Computed values

CsCl-type ScCu by PET-OMAD-S (machine-learned potential) => bulk modulus 90 GPa
PdAuNiSn2 in P3m1 by MS1 => volume 18 Å³/atom